First-principles data

## Ge₄Si₅C₃ (P3m1), under an applied pressure of 2 GPa
DFT (LDA) results
remark: doubtful
D(E) averaged from about 0.4 eV below to about 0.4 eV above E_F: 0.127 states/eV per atom